Calculated properties

* tetragonal Ti-Au-Ga compound Ti$_{5}$AuGa$_{4}$ (P4/mmm): r²SCAN NN Ti–Ga separation 2.78 Å, Au–Au nearest-neighbor distance 2.82 Å